Calculated properties

Within DFT-PBEsol, ZrSiO4 [P4/nbm] (remark: doubtful) is found to have a CBM effective mass of 1.93 m₀.
Within DFT-r2SCAN, a 2D sheet of ordered W0.25Mo0.75S2 is found to have a CBM depth below vacuum of 4.31 eV.